Simulation summary

Within r²SCAN, Mn2P2O7 [C2/m] (on the lattice of Co2P2O7) is found to have a largest on-site spin moment of 4.561 μB.
cubic HfSi [#225] was studied in PBEsol, where its K_0 equals 128 GPa.
Within rev-vdW-DF2, monoclinic Ga2InSe4 [#6] is found to have a ΔE_f of -0.49 eV/atom.
Within HSE06, trigonal In2Sb4N3P3 [#156] (in the Ga2Sb4N3P3 lattice) is found to have an average DOS within approximately ±0.4 eV of the Fermi level of 0.311 states/eV per atom.
Within HSE06, MgCd3S3Se [Fmm2] is found to have a V/N of 20.4 Å3/atom.
Within rVV10, triclinic C24H12Cl4N4O2S8 [#2] (at 1 GPa) (remark: without LO-TO splitting) is found to have a top zone-centre optical mode of 3204 cm-1.
Within r²SCAN, tetragonal Pd3AuY2 [#99] (uniaxial [100] strain of +0.5%) is found to have a V/N of 19.6 Å3/atom.
cubic BiTiBaNaO6 [#216] (+0.5% biaxial strain parallel to (001)) was studied in PBEsol (remark: doubtful), where its electron effective mass equals 0.35 mₑ.
tetragonal Al2SSe2 [#109] (uniaxial [110] strain of -2.4%) was studied in r²SCAN, where its calculated energy gap equals 3.13 eV.
Within SevenNet-l3i5 (machine-learned potential), rhombohedral CuAuF6 [#148] is found to have a ΔE_f of -1.24 eV/atom.
Sc5PTe4 [Immm] was studied in PBEsol, where its minimum optical phonon frequency ω_min at the Γ point (imaginary modes negative) equals 39.41 cm-1.
Within PBEsol, tetragonal Ba6SiGeO2 [#121] (uniaxial [110] strain of +3%, laterally clamped) is found to have a calculated energy gap of 0.00 eV.
Within PET-OMAD-S (machine-learned potential), HgZn3S4 [Amm2] (Ima2 order) is found to have a V/N of 20.6 Å3/atom.
tetragonal NiPt2Zr [#139] was studied in WC, where its calculated energy gap equals 0.00 eV.
Within HSE06+D3(BJ), triclinic C6H2B2Cl2O4 [#2] (at 1 GPa) (remark: without LO-TO splitting) is found to have a top zone-centre optical mode of 3286 cm-1.
Within PBEsol, GaAl5P5N [P3m1] is found to have a hole effective mass m_h* harmonically averaged over directions of 0.335 mₑ.